Relaxed structures from a DFT study of Al on C's site at the intrinsic stacking fault on (111) in C (Fd-3m)

They can include metastable forms, forms that only their symmetry keeps from distorting, and reference structures, such as a clean host or a free molecule. Many lattices were held, and may come from another functional. Learned potentials proposed many of the starting structures, and made any amorphous part.

A periodic cell with the fault and a point defect at one site (1 Al and 263 C atoms), relaxed in r2SCAN:
264
Lattice="7.5537 -4.3611 0 0 8.7223 0 0 0 22.6721" pbc="T T T"
C 6.294 -2.181 1.503
C 0.002 0 1.501
C 2.518 0 1.505
C 5.035 0 1.501
C 1.259 2.18 1.505
C 3.777 2.18 1.505
C 6.296 2.181 1.503
C -0.001 4.361 1.503
C 2.518 4.359 1.501
C 5.037 4.361 1.503
C 1.259 6.54 1.503
C 3.777 6.54 1.503
C 5.036 -2.908 2.017
C 1.259 -0.727 2.016
C 3.777 -0.727 2.016
C 6.291 -0.725 2.013
C 0 1.453 2.016
C 2.518 1.453 2.02
C 5.036 1.453 2.016
C 1.259 3.634 2.016
C 3.777 3.634 2.016
C 6.298 3.636 2.013
C 0 5.815 2.017
C 2.518 5.81 2.013
C 6.289 -0.724 3.548
C 6.301 3.638 3.548
C 2.518 5.807 3.548
C 5.036 -2.908 3.557
C 7.552 -2.906 3.554
C 3.777 -0.73 3.554
C 2.518 1.453 3.561
C 5.038 1.455 3.554
C 1.257 3.635 3.554
C 3.78 3.635 3.554
C 0 5.815 3.557
C 1.26 7.993 3.554
C 6.296 -3.633 4.069
C 5.034 -1.454 4.069
C 7.542 -1.447 4.056
C 1.258 0.726 4.072
C 3.779 0.726 4.072
C 6.294 0.728 4.069
C 2.518 2.909 4.072
C 5.048 2.914 4.056
C 1.258 5.086 4.069
C 3.778 5.086 4.069
C 0.002 7.269 4.069
C 2.518 7.254 4.056
C 6.296 -3.631 5.612
C 5.033 -1.455 5.611
C 7.533 -1.442 5.58
C 1.253 0.723 5.612
C 3.783 0.723 5.612
C 6.294 0.73 5.612
C 2.518 2.914 5.612
C 5.057 2.919 5.58
C 1.257 5.085 5.611
C 3.78 5.085 5.612
C 2.518 7.244 5.58
C 0.004 7.267 5.612
C 6.287 -2.178 6.126
C 2.518 -0.042 6.104
C 5.037 -0.001 6.131
C 7.548 0.005 6.126
C 1.224 2.201 6.104
C 3.813 2.201 6.104
C 6.303 2.183 6.126
C 2.518 4.362 6.131
C 5.043 4.366 6.126
C 1.258 6.533 6.126
C 3.779 6.533 6.126
C -0.001 8.722 6.131
C 2.518 -0.221 7.59
C 1.068 2.29 7.59
C 3.968 2.291 7.59
C 6.264 -2.176 7.678
C 0.001 0 7.674
C 5.035 0 7.674
C 7.535 0.024 7.678
C 6.326 2.185 7.678
C 2.518 4.36 7.674
C 5.056 4.385 7.678
C 1.248 6.512 7.678
C 3.789 6.512 7.678
C 5.036 -2.908 8.195
C 7.517 -2.893 8.188
C 3.783 -0.766 8.188
C 6.287 -0.722 8.197
Al 2.518 1.453 8.193
C 5.073 1.468 8.188
C 6.303 3.639 8.197
C 1.228 3.659 8.188
C 3.808 3.659 8.188
C 0 5.814 8.195
C 2.518 5.805 8.197
C 1.253 7.956 8.188
C 5.036 -2.908 9.743
C 7.553 -2.902 9.749
C 3.773 -0.731 9.748
C 6.29 -0.724 9.744
C 5.038 1.459 9.749
C 1.254 3.632 9.748
C 3.783 3.632 9.748
C 6.301 3.637 9.743
C 0 5.815 9.743
C 2.518 5.808 9.744
C 1.263 7.991 9.749
C 2.518 1.454 9.954
C 6.296 -3.632 10.264
C 5.033 -1.454 10.264
C 7.551 -1.452 10.266
C 1.254 0.724 10.314
C 3.782 0.724 10.314
C 6.294 0.729 10.265
C 2.518 2.913 10.314
C 5.039 2.909 10.266
C 1.257 5.086 10.264
C 3.779 5.086 10.265
C 0.003 7.268 10.265
C 2.518 7.265 10.266
C 2.518 -1.453 11.834
C 5.037 -1.456 11.832
C 6.297 0.727 11.832
C 0.001 2.907 11.834
C 5.035 2.907 11.834
C 7.553 2.906 11.832
C 1.258 5.09 11.832
C 3.778 5.09 11.832
C 6.293 5.088 11.832
C 1.241 0.716 11.864
C 3.795 0.716 11.864
C 2.518 2.928 11.864
C 5.036 -2.908 12.353
C 7.548 -2.909 12.366
C 3.781 -0.732 12.366
C 6.296 -0.728 12.353
C 2.518 1.453 12.376
C 5.043 1.452 12.366
C 1.257 3.64 12.366
C 3.78 3.64 12.366
C 6.294 3.633 12.353
C 0 5.815 12.353
C 2.518 5.816 12.353
C 1.255 7.99 12.366
C 5.036 -2.907 13.917
C 7.55 -2.906 13.923
C 3.778 -0.731 13.923
C 6.294 -0.726 13.917
C 2.518 1.453 13.926
C 5.04 1.455 13.923
C 1.256 3.637 13.923
C 3.781 3.637 13.923
C 6.296 3.635 13.917
C 0.001 5.815 13.917
C 2.518 5.814 13.917
C 1.259 7.991 13.923
C 6.294 -3.634 14.437
C 5.037 -1.455 14.436
C 7.552 -1.453 14.439
C 1.258 0.726 14.44
C 3.779 0.726 14.44
C 6.296 0.727 14.437
C 2.518 2.909 14.44
C 5.038 2.908 14.439
C 1.259 5.089 14.437
C 3.778 5.089 14.437
C 0 7.267 14.437
C 2.518 7.266 14.438
C 6.294 -3.635 15.974
C 5.037 -1.454 15.974
C 1.258 0.726 15.975
C 3.778 0.726 15.975
C 6.296 0.726 15.974
C -0.001 2.908 15.975
C 2.518 2.908 15.975
C 5.037 2.908 15.975
C 1.259 5.089 15.974
C 3.777 5.089 15.974
C 0 7.268 15.974
C 2.518 7.267 15.975
C 3.777 -2.181 16.487
C 6.295 -2.181 16.487
C 2.518 -0.001 16.487
C 5.037 0 16.487
C 1.259 2.181 16.487
C 3.777 2.181 16.487
C 6.295 2.18 16.487
C 0 4.361 16.487
C 2.518 4.362 16.487
C 5.036 4.361 16.487
C 1.259 6.542 16.487
C -0.001 8.722 16.487
C 3.777 -2.181 18.025
C 6.295 -2.181 18.025
C 0 -0.001 18.025
C 2.518 0 18.024
C 5.036 0 18.024
C 1.259 2.18 18.024
C 3.777 2.18 18.024
C 6.295 2.18 18.025
C 0 4.361 18.025
C 2.518 4.361 18.025
C 5.036 4.361 18.025
C 1.259 6.541 18.025
C 5.036 -2.908 18.537
C 1.259 -0.727 18.537
C 3.777 -0.727 18.537
C 6.295 -0.727 18.537
C 0 1.453 18.537
C 2.518 1.453 18.536
C 5.036 1.453 18.537
C 1.259 3.634 18.537
C 3.777 3.634 18.537
C 6.295 3.634 18.537
C 0 5.815 18.537
C 2.518 5.815 18.537
C 5.036 -2.908 20.075
C 1.259 -0.727 20.075
C 3.777 -0.727 20.075
C 6.295 -0.727 20.075
C 0 1.454 20.075
C 2.518 1.454 20.074
C 5.036 1.453 20.075
C 1.259 3.634 20.075
C 3.777 3.634 20.075
C 6.295 3.634 20.075
C 0 5.815 20.075
C 2.518 5.815 20.075
C 6.295 -3.634 20.587
C 2.518 -1.454 20.587
C 5.036 -1.454 20.587
C 1.259 0.727 20.587
C 3.777 0.727 20.587
C 6.295 0.727 20.587
C 0 2.907 20.587
C 2.518 2.907 20.587
C 5.036 2.907 20.587
C 1.259 5.088 20.587
C 3.777 5.088 20.587
C 0 7.268 20.587
C 6.295 -3.634 22.124
C 2.518 -1.454 22.125
C 5.036 -1.454 22.124
C 1.259 0.727 22.125
C 3.777 0.727 22.125
C 6.295 0.727 22.124
C 0 2.907 22.125
C 2.518 2.907 22.125
C 5.036 2.907 22.125
C 1.259 5.087 22.125
C 3.777 5.087 22.124
C 0 7.268 22.124
C 3.777 -2.181 22.637
C 6.295 -2.181 22.637
C 0.001 0 22.636
C 2.518 0 22.638
C 5.035 0 22.636
C 1.259 2.18 22.638
C 3.777 2.18 22.638
C 6.295 2.18 22.637
C 0 4.361 22.637
C 2.518 4.36 22.636
C 5.036 4.361 22.637
C 1.259 6.541 22.637

A periodic cell with the fault and a point defect at one site (1 Al and 263 C atoms), relaxed in r2SCAN:
264
Lattice="7.5537 -4.3611 0 0 8.7223 0 0 0 22.6721" pbc="T T T"
C 2.518 -0.218 1.426
C 1.071 2.289 1.426
C 3.965 2.289 1.425
C 6.264 -2.176 1.509
C 0.001 0 1.505
C 5.035 0 1.505
C 7.534 0.024 1.509
C 6.326 2.185 1.509
C 2.518 4.36 1.505
C 5.056 4.385 1.509
C 1.248 6.512 1.509
C 3.789 6.512 1.509
C 5.036 -2.908 2.026
C 7.516 -2.894 2.018
C 3.784 -0.767 2.018
C 6.287 -0.722 2.027
Al 2.518 1.453 2.04
C 5.073 1.468 2.018
C 6.303 3.638 2.027
C 1.228 3.659 2.018
C 3.808 3.659 2.018
C 0 5.815 2.026
C 2.518 5.805 2.027
C 1.253 7.956 2.018
C 5.036 -2.908 3.576
C 7.551 -2.903 3.58
C 3.774 -0.732 3.58
C 6.29 -0.724 3.575
C 5.039 1.459 3.58
C 1.254 3.634 3.58
C 3.783 3.634 3.58
C 6.3 3.637 3.575
C 0 5.815 3.576
C 2.518 5.809 3.575
C 1.262 7.99 3.58
C 2.518 1.453 3.81
C 6.296 -3.633 4.093
C 5.035 -1.454 4.093
C 7.551 -1.452 4.093
C 1.25 0.721 4.143
C 3.787 0.721 4.144
C 6.294 0.728 4.093
C 2.518 2.918 4.143
C 5.039 2.909 4.093
C 1.258 5.087 4.093
C 3.778 5.087 4.093
C 0.002 7.268 4.093
C 2.518 7.265 4.093
C 5.037 -1.455 5.64
C 7.552 -1.453 5.639
C 6.296 0.726 5.64
C 5.038 2.908 5.639
C 7.552 2.906 5.64
C 1.259 5.089 5.64
C 3.777 5.089 5.64
C 6.294 5.087 5.64
C 2.518 7.266 5.639
C 1.238 0.714 5.669
C 3.798 0.714 5.669
C 2.518 2.932 5.669
C 3.778 -2.181 6.152
C 6.295 -2.182 6.153
C 2.518 -0.005 6.163
C 5.045 -0.006 6.17
C 1.255 2.183 6.163
C 3.781 2.183 6.163
C 6.295 2.179 6.153
C 0.001 4.362 6.153
C 2.518 4.372 6.17
C 5.035 4.362 6.153
C 7.544 4.355 6.17
C 1.258 6.541 6.152
C 3.777 -2.181 7.695
C 6.295 -2.181 7.695
C 2.518 -0.003 7.699
C 5.042 -0.004 7.703
C 1.257 2.182 7.699
C 3.779 2.182 7.699
C 6.295 2.18 7.695
C 0.001 4.361 7.695
C 2.518 4.368 7.703
C 5.036 4.361 7.695
C 7.548 4.357 7.703
C 1.259 6.542 7.695
C 5.036 -2.908 8.208
C 7.552 -2.909 8.211
C 3.779 -0.728 8.211
C 6.298 -0.729 8.213
C 2.518 1.453 8.209
C 5.038 1.452 8.211
C 1.259 3.636 8.211
C 3.777 3.636 8.211
C 6.292 3.632 8.212
C 0 5.814 8.208
C 2.518 5.818 8.212
C 1.257 7.994 8.211
C 5.036 -2.908 9.746
C 3.777 -0.728 9.748
C 6.297 -0.729 9.748
C -0.001 1.453 9.748
C 2.518 1.453 9.746
C 5.037 1.453 9.748
C 1.259 3.634 9.748
C 3.777 3.634 9.748
C 6.293 3.633 9.748
C 0 5.814 9.746
C 2.518 5.816 9.748
C 1.259 7.994 9.748
C 2.518 -1.454 10.265
C 5.037 -1.455 10.264
C 1.259 0.726 10.263
C 3.777 0.726 10.263
C 6.296 0.726 10.264
C 0.001 2.907 10.265
C 2.518 2.907 10.264
C 5.036 2.907 10.265
C 1.259 5.088 10.264
C 3.777 5.088 10.264
C 6.294 5.087 10.264
C 0 7.268 10.264
C 6.295 -3.635 11.824
C 2.518 -1.454 11.825
C 5.036 -1.454 11.824
C 1.259 0.726 11.824
C 3.777 0.726 11.824
C 6.295 0.726 11.824
C 0.001 2.907 11.825
C 2.518 2.907 11.824
C 5.036 2.907 11.825
C 1.259 5.088 11.824
C 3.777 5.088 11.824
C 0 7.268 11.824
C 5.036 -2.908 12.345
C 1.259 -0.727 12.345
C 3.777 -0.727 12.345
C 6.295 -0.728 12.345
C 0 1.453 12.345
C 2.518 1.453 12.344
C 5.036 1.453 12.345
C 1.26 3.634 12.345
C 3.777 3.634 12.345
C 6.295 3.634 12.345
C 0 5.814 12.345
C 2.518 5.814 12.345
C 5.036 -2.908 13.904
C 1.259 -0.727 13.905
C 3.777 -0.727 13.904
C 6.295 -0.728 13.905
C 0 1.453 13.905
C 2.518 1.453 13.904
C 5.036 1.453 13.905
C 1.259 3.634 13.905
C 3.777 3.634 13.905
C 6.295 3.634 13.905
C 0 5.814 13.905
C 2.518 5.814 13.905
C 6.295 -3.635 14.421
C 2.518 -1.454 14.422
C 5.036 -1.454 14.421
C 1.26 0.726 14.421
C 3.777 0.726 14.421
C 6.295 0.726 14.422
C 0.001 2.907 14.422
C 2.518 2.906 14.421
C 5.036 2.907 14.422
C 1.259 5.087 14.421
C 3.777 5.087 14.421
C 0 7.268 14.421
C 6.295 -3.635 15.958
C 2.518 -1.454 15.958
C 5.036 -1.454 15.958
C 1.26 0.727 15.958
C 3.777 0.726 15.958
C 6.295 0.726 15.958
C 0 2.907 15.958
C 2.518 2.906 15.958
C 5.036 2.907 15.958
C 1.259 5.087 15.958
C 3.777 5.087 15.958
C 0.001 7.268 15.958
C 3.777 -2.181 16.47
C 6.295 -2.181 16.47
C 0.001 0 16.469
C 2.518 0 16.471
C 5.036 0 16.47
C 1.26 2.18 16.471
C 3.777 2.18 16.471
C 6.295 2.18 16.471
C 0 4.361 16.471
C 2.518 4.36 16.47
C 5.036 4.361 16.471
C 1.259 6.541 16.47
C 6.294 -2.181 18.008
C 0.002 0 18.006
C 2.518 0 18.009
C 5.035 0 18.006
C 1.26 2.18 18.009
C 3.777 2.18 18.009
C 6.296 2.181 18.008
C 0 4.361 18.008
C 2.518 4.359 18.006
C 5.037 4.361 18.008
C 1.259 6.54 18.008
C 3.777 6.54 18.008
C 5.036 -2.908 18.521
C 1.259 -0.728 18.52
C 3.777 -0.728 18.52
C 6.292 -0.726 18.518
C 0 1.453 18.52
C 2.518 1.453 18.524
C 5.036 1.453 18.52
C 1.259 3.634 18.52
C 3.777 3.634 18.52
C 6.299 3.636 18.518
C 0 5.814 18.521
C 2.518 5.81 18.518
C 5.036 -2.908 20.06
C 7.552 -2.906 20.058
C 3.777 -0.73 20.058
C 6.289 -0.724 20.052
C 2.518 1.453 20.065
C 5.038 1.455 20.058
C 1.257 3.635 20.058
C 3.779 3.634 20.058
C 6.301 3.637 20.052
C 0 5.814 20.061
C 2.518 5.808 20.053
C 1.26 7.993 20.058
C 6.296 -3.633 20.573
C 5.034 -1.454 20.573
C 7.543 -1.448 20.561
C 1.258 0.726 20.576
C 3.778 0.726 20.576
C 6.294 0.728 20.573
C 2.518 2.908 20.576
C 5.047 2.914 20.561
C 1.259 5.086 20.573
C 3.778 5.086 20.573
C 0.002 7.268 20.573
C 2.518 7.255 20.561
C 6.296 -3.631 22.115
C 5.032 -1.455 22.115
C 7.534 -1.442 22.085
C 1.253 0.723 22.116
C 3.783 0.723 22.116
C 6.294 0.73 22.115
C 2.518 2.914 22.116
C 5.056 2.919 22.085
C 1.256 5.085 22.115
C 3.78 5.085 22.115
C 2.518 7.245 22.085
C 0.004 7.267 22.115
C 6.287 -2.178 22.629
C 2.518 -0.04 22.61
C 5.037 -0.001 22.634
C 7.548 0.005 22.629
C 1.225 2.2 22.61
C 3.811 2.2 22.609
C 6.303 2.183 22.629
C 2.518 4.362 22.634
C 5.042 4.366 22.629
C 1.258 6.534 22.629
C 3.778 6.534 22.629
C -0.001 8.721 22.634

A periodic cell with the fault and a point defect at one site (1 Al and 263 C atoms), relaxed in r2SCAN:
264
Lattice="7.5537 -4.3611 0 0 8.7223 0 0 0 22.6721" pbc="T T T"
C 3.773 -2.177 1.518
C 6.29 -2.18 1.524
C 2.522 0.005 1.524
C 5.037 0.001 1.52
C 1.266 2.181 1.524
C 3.783 2.184 1.518
C 6.299 2.176 1.524
C 0.001 4.356 1.518
C 2.519 4.362 1.52
C 5.034 4.366 1.524
C 1.257 6.537 1.524
C 0.001 0 1.754
C 5.034 -2.905 2.036
C 3.777 -0.725 2.037
C 6.295 -0.728 2.037
C 2.522 1.456 2.036
C 5.039 1.454 2.037
C 1.261 3.634 2.037
C 3.779 3.636 2.037
C 0.001 5.812 2.036
C 2.518 5.815 2.037
C 1.27 -0.732 2.087
C 0.001 1.465 2.087
C 6.287 3.629 2.087
C 5.035 -2.906 3.583
C 1.281 -0.739 3.613
C 3.779 -0.728 3.584
C 6.296 -0.725 3.584
C 0.001 1.479 3.613
C 2.521 1.455 3.583
C 5.036 1.453 3.584
C 1.26 3.636 3.584
C 3.777 3.634 3.584
C 6.275 3.622 3.613
C 0.001 5.813 3.583
C 2.52 5.814 3.584
C 6.291 -3.632 4.106
C 2.528 -1.459 4.114
C 5.037 -1.453 4.096
C 1.265 0.729 4.106
C 3.778 0.726 4.096
C 6.295 0.727 4.096
C 0.001 2.919 4.114
C 2.518 2.908 4.096
C 5.027 2.902 4.114
C 1.261 5.088 4.096
C 3.778 5.087 4.096
C 0.001 7.263 4.106
C 6.293 -3.633 5.643
C 2.525 -1.458 5.647
C 5.037 -1.454 5.639
C 1.262 0.728 5.643
C 3.778 0.726 5.639
C 6.295 0.727 5.639
C 0.001 2.915 5.647
C 2.518 2.907 5.639
C 5.03 2.904 5.647
C 1.26 5.088 5.639
C 3.778 5.087 5.639
C 0.001 7.266 5.643
C 3.78 -2.182 6.156
C 6.295 -2.178 6.155
C 0.001 0 6.152
C 2.521 -0.001 6.155
C 5.037 0 6.151
C 1.26 2.182 6.155
C 3.775 2.179 6.156
C 6.294 2.179 6.155
C 0.001 4.364 6.156
C 2.519 4.361 6.151
C 5.035 4.36 6.155
C 1.261 6.54 6.155
C 3.779 -2.182 7.694
C 6.295 -2.18 7.693
C 0.001 0 7.692
C 2.519 -0.001 7.693
C 5.036 0 7.692
C 1.26 2.181 7.693
C 3.776 2.179 7.694
C 6.295 2.18 7.693
C 0.001 4.363 7.694
C 2.519 4.361 7.691
C 5.036 4.361 7.693
C 1.26 6.541 7.693
C 5.037 -2.908 8.207
C 1.26 -0.727 8.205
C 3.778 -0.728 8.205
C 6.295 -0.726 8.205
C 0.001 1.454 8.205
C 2.518 1.453 8.207
C 5.036 1.453 8.205
C 1.26 3.635 8.205
C 3.777 3.634 8.205
C 6.295 3.634 8.205
C 0 5.815 8.206
C 2.519 5.814 8.205
C 5.036 -2.908 9.743
C 1.259 -0.727 9.742
C 3.777 -0.727 9.742
C 6.295 -0.727 9.742
C 0 1.453 9.742
C 2.518 1.453 9.743
C 5.036 1.453 9.742
C 1.259 3.634 9.742
C 3.777 3.634 9.742
C 6.295 3.634 9.742
C 0 5.815 9.743
C 2.518 5.814 9.742
C 6.295 -3.635 10.259
C 2.518 -1.454 10.259
C 5.036 -1.454 10.259
C 1.259 0.726 10.259
C 3.777 0.726 10.259
C 6.295 0.727 10.259
C 0 2.907 10.259
C 2.518 2.907 10.259
C 5.036 2.907 10.259
C 1.259 5.088 10.259
C 3.777 5.088 10.259
C 0 7.268 10.259
C 6.295 -3.635 11.819
C 2.518 -1.454 11.819
C 5.036 -1.454 11.819
C 1.259 0.727 11.819
C 3.777 0.727 11.819
C 6.295 0.726 11.819
C 0 2.907 11.819
C 2.518 2.907 11.819
C 5.036 2.907 11.819
C 1.259 5.088 11.819
C 3.777 5.088 11.819
C 0 7.268 11.819
C 5.036 -2.908 12.34
C 1.259 -0.727 12.34
C 3.777 -0.727 12.34
C 6.295 -0.727 12.34
C 0 1.453 12.34
C 2.518 1.453 12.34
C 5.036 1.453 12.34
C 1.259 3.634 12.34
C 3.777 3.634 12.34
C 6.295 3.634 12.34
C 0 5.815 12.34
C 2.518 5.814 12.34
C 5.036 -2.908 13.9
C 1.259 -0.727 13.899
C 3.777 -0.727 13.899
C 6.295 -0.727 13.899
C 0 1.453 13.899
C 2.518 1.454 13.9
C 5.036 1.454 13.899
C 1.259 3.634 13.899
C 3.777 3.634 13.899
C 6.295 3.634 13.899
C 0 5.815 13.9
C 2.518 5.815 13.899
C 6.295 -3.635 14.417
C 2.517 -1.454 14.415
C 5.036 -1.454 14.416
C 1.259 0.727 14.417
C 3.777 0.727 14.416
C 6.295 0.727 14.416
C 0 2.906 14.415
C 2.518 2.908 14.416
C 5.037 2.908 14.415
C 1.259 5.088 14.416
C 3.777 5.088 14.416
C 0 7.269 14.417
C 6.295 -3.635 15.954
C 2.517 -1.453 15.951
C 5.035 -1.454 15.953
C 1.259 0.727 15.954
C 3.778 0.727 15.953
C 6.295 0.726 15.953
C 0 2.906 15.95
C 2.519 2.908 15.953
C 5.037 2.908 15.951
C 1.259 5.087 15.953
C 3.776 5.088 15.953
C 0 7.269 15.954
C 3.774 -2.179 16.463
C 6.295 -2.181 16.465
C 0 0 16.469
C 2.518 0 16.465
C 5.036 0 16.466
C 1.259 2.181 16.466
C 3.78 2.182 16.463
C 6.295 2.18 16.466
C 0 4.357 16.463
C 2.518 4.361 16.467
C 5.036 4.361 16.466
C 1.259 6.542 16.466
C 3.771 -2.177 17.997
C 6.293 -2.18 18.003
C 0 0 18.01
C 2.52 0.002 18.003
C 5.036 0 18.005
C 1.262 2.182 18.003
C 3.783 2.184 17.997
C 6.296 2.179 18.003
C 0 4.354 17.997
C 2.518 4.362 18.005
C 5.034 4.363 18.003
C 1.259 6.54 18.003
C 5.025 -2.901 18.505
C 1.261 -0.727 18.521
C 3.776 -0.725 18.518
C 6.294 -0.729 18.518
C 0 1.456 18.521
C 2.529 1.461 18.505
C 5.038 1.455 18.517
C 1.26 3.633 18.518
C 3.779 3.636 18.518
C 6.294 3.634 18.521
C 0 5.802 18.505
C 2.516 5.816 18.518
C 5.016 -2.895 20.03
C 2.538 1.466 20.03
C 0.001 5.792 20.029
C 1.265 -0.73 20.06
C 3.777 -0.723 20.059
C 6.293 -0.729 20.059
C 0 1.461 20.06
C 5.04 1.453 20.059
C 1.262 3.632 20.059
C 3.778 3.638 20.059
C 6.29 3.632 20.061
C 2.515 5.814 20.059
C 6.261 -3.614 20.554
C 2.52 -1.453 20.578
C 5.03 -1.448 20.573
C 1.294 0.747 20.554
C 3.785 0.73 20.573
C 6.294 0.72 20.573
C 0.001 2.909 20.578
C 2.525 2.913 20.573
C 5.036 2.908 20.578
C 1.261 5.081 20.573
C 3.77 5.091 20.573
C 0.001 7.23 20.554
C 6.107 -3.525 22.042
C 1.448 0.836 22.042
C 0.001 7.052 22.042
C 2.518 -1.453 22.121
C 5.017 -1.428 22.125
C 3.809 0.732 22.125
C 6.284 0.698 22.125
C 0.001 2.907 22.121
C 2.538 2.933 22.125
C 5.037 2.909 22.121
C 1.271 5.059 22.125
C 3.747 5.093 22.125
C 3.77 -2.175 22.643
C 6.265 -2.155 22.634
C 2.557 0.015 22.634
C 5.037 0.001 22.642
C 6.289 2.142 22.634
C 1.291 2.207 22.634
C 3.786 2.186 22.643
C 0.001 4.352 22.643
C 2.519 4.362 22.642
C 4.999 4.376 22.634
C 1.266 6.503 22.634
Al 0.001 0.001 22.656
